Simulation summary

* SrPtF6 in #225, +1.5% biaxial strain in the (001) plane: DFT-r2SCAN (remark: doubtful) mean electron effective mass 1.82 electron masses
* Sn2BiNbO6 in #146, +3% uniaxial strain along [11-20]: rev-vdW-DF2 (remark: doubtful) mean electron effective mass 1.53 electron masses
* Sb8Se5STe6 in #8, +1.5% uniaxial strain along [100]: rev-vdW-DF2 (remark: doubtful: the gap is so narrow that the bands may be inverted) mean electron effective mass 0.14 electron masses
* Pb2HgTe2Cl2 in #12: DFT (LDA) mean electron effective mass 0.20 electron masses
* Cs3RhF6 in #148: DFT-PBEsol (remark: doubtful) mean electron effective mass 2.16 electron masses
* GaAl5P4As2 in #8, +2% biaxial strain in the (001) plane, other dimensions held: DFT-PBEsol mean electron effective mass 0.21 electron masses
* La2Bi4O9 in #5: DFT-PBEsol mean electron effective mass 1.53 electron masses
* Ca2AgBiS4 in #10: DFT-r2SCAN (remark: doubtful) mean electron effective mass 0.35 electron masses
* GaBr2 (gallium dibromide) in #12, at 3 GPa: r2SCAN+rVV10 mean electron effective mass 0.34 electron masses
* Ba2Mg2Sb3 in #12: DFT-r2SCAN (remark: doubtful) mean electron effective mass 0.47 electron masses
* K2PtI6 in P4/mnc: rSCAN (remark: doubtful) mean electron effective mass 0.67 electron masses
* Ag4ZrTe4 in #121: DFT-PBEsol (remark: doubtful) mean electron effective mass 0.51 electron masses